reaction Ru(EtCp)(dmpd)* → Ru(CH3C(CH)CHC(CH2)CH3)(EtCp)* + H* on Ru(0001) precovered with 0.6 dmpd per nm², 1.59 nm² cell, dmpd: 2,4-dimethylpentadienyl by harmonic transition-state theory on rev-vdW-DF2 (remark: this method missed its lab check on clean surfaces' barriers; may be too fast, as any rise to the separated fragments isn't counted) → log10 k_fwd (s⁻¹) at 200 °C 8.4, log10 k_fwd (s⁻¹) at 300 °C 8.9, log10 k_fwd (s⁻¹) at 400 °C 9.2
the reaction Al(N(CH3)2)Cl2* → AlCl2* + N(CH3)2* on Al/Sc-terminated Al3Sc(111) by harmonic transition-state theory on optB88-vdW//rev-vdW-DF2 (remark: the same calculation in rev-vdW-DF2 missed its lab check on barriers) → log10 k_fwd (s⁻¹) at 200 °C 4.7, log10 k_fwd (s⁻¹) at 300 °C 6.3, log10 k_fwd (s⁻¹) at 400 °C 7.4, common logarithm of the rate constant of the back reaction in s⁻¹ per site, at 300 °C and unit coverages 8.7, log10 of the probability of reaction per surface impingement from the gas at 300 °C 0.0